compound & space group & case & functional & net moment [μB per atom] \\
\hline
PuSi & Pnma & (001) surface, film thickness 11.2 Å & HSE06 hybrid DFT & 2.95 \\